DFT results

compound, symmetry, system, observed, functional, remark, result
1T-HfS2, P-3m1, "sheet, 3 layers", -, r²SCAN+D3(BJ), -, mean nearest-neighbor separation 2.535 Å; thickness d from the bottommost to the topmost atom 14.64 Å; mean layer spacing 5.888 Å
B4N3P, R-3m, "2D slab, thickness of 2 layers", -, HSE06@PBE, -, valence band maximum below the vacuum level 6.74 eV
Al4Sb2AsP, P-42m, -, -, PBE, -, electron effective mass 0.14 m0
YB6(111), Pm-3m, 7.1-Å-thick slab, "YB6 (Pm-3m): work function 2.2 eV (apparent (Richardson) work function, thermionic emission)", r2SCAN, -, E_vac − E_F 4.71 eV
HfSSe, P2/m, -, -, HSE06@PBE, -, theoretical E_g^dir 1.467 eV
TiZrO4(001), P2/c, 12.7-Å-thick slab, -, rigid-ion Morse (force field), -, surface energy 1.44 J/m^2
Al2NiO4 spinel, -, "antimony incorporated on the nickel sublattice, 1 out of 4", -, r2SCAN, -, electronic density of states near the Fermi level (within about 0.4 eV) 0.170 states/eV per atom; spin polarisation in the vicinity of the Fermi level -100 %; net spin magnetisation per cell 5 Bohr magnetons; largest local magnetic moment (spin contribution) 1.452 Bohr magnetons
InBi, P4/nmm, "(100) surface, 9.9 Å film", -, PBE, doubtful, electronic density of states near the Fermi level (within about 0.2 eV) 0.392 states/eV per atom
AlInN2, P3m1, "magnesium incorporated on the aluminum sublattice (site 1 of 3), 1 out of 9", -, LDA, doubtful, net spin magnetisation per cell 0.000 Bohr magnetons; largest local magnetic moment (spin contribution) 0.000 Bohr magnetons
TiCrB4, P6/mmm, "Hf substituting for Ti, 1 in 4", -, r2SCAN, -, electronic density of states near the Fermi level (within about 0.4 eV) 0.310 states/eV per atom; spin polarisation in the vicinity of the Fermi level 60.13 %; net spin magnetisation per cell 8.191 Bohr magnetons; largest local magnetic moment (spin contribution) 2.296 Bohr magnetons
rock-salt VC, Fm-3m, -, -, WC, -, electronic density of states near the Fermi level (within about 0.2 eV) 0.568 states/eV per atom; average v_F 4.649 10⁵ m/s
ZrC, P63/mmc, "nitrogen incorporated on the carbon sublattice, 1 out of 16", -, LDA, doubtful: it includes the strain energy of another functional's geometry, substitutional energy -3.47 eV
ZnSiN2(11-20), R-3m, 4.2-Å-thick slab, -, PBEsol, -, theoretical electronic band gap 0.00 eV
Au4In4Sn3Sb, Pm, -, -, PBEsol, -, electronic density of states near the Fermi level (within about 0.4 eV) 0.379 states/eV per atom
ilmenite SnMgO3, -, -, "a = 5.25, c = 14.09 Å (ilmenite, X-ray diffraction)", PBE, -, crystal density 5.422 g/cm3; mean nearest-neighbor separation 2.064 Å; a 5.328 Å; c 14.28 Å; average distance between Mg and its 3 nearest neighbours 2.079 Å
SnSi5, P3m1, -, -, PBE, without LO-TO splitting, highest Γ-point phonon frequency 478 cm-1